distorted cubic TaN(100) without adsorbates, surface Ta atom (bonded to 5 N, and to Cl of the adsorbate; 0.5 Å below the adsorbate-free surface's top heavy atom; one of 4 alike) beside reacted GeCl4 (split into Cl2Ge (on Ta) and 2 × Cl (on Ta)), coverage 0.65 per nm² by r²SCAN ΔSCF on r²SCAN+rVV10 geometries (remark: its lab check passed, but had no case like this; the thin slab distorts; the surface is metastable, as it has a lower form; the slab is probably too thin, so it may be 0.4 eV off; other products may be lower) => core-level Ta 4f7/2 binding-energy shift (relative to the substrate's own line) 0.07 eV, initial-state part of the Ta 4f7/2 shift (relative to the substrate's own line) -0.03 eV, final-state (screening) part of the Ta 4f7/2 shift (relative to the substrate's own line) 0.10 eV